* Ta/Cu(100), single adatom at a close-packed step: transition-state theory on RPBE with r²SCAN+rVV10's prefactor (remark: the same calculation in r2SCAN+rVV10 missed its lab check on barriers; the adatom is metastable, as it's lower once it enters or rearranges the surface; functionals disagree on its spin) hop frequency per pathway for crossing the descending step at 25 °C 4.5e-11 s⁻¹, hop frequency per pathway for crossing the descending step at 100 °C 1.8e-06 s⁻¹, hop frequency per pathway for crossing the descending step at 250 °C 0.32 s⁻¹, hop frequency per pathway for crossing the descending step at 400 °C 260 s⁻¹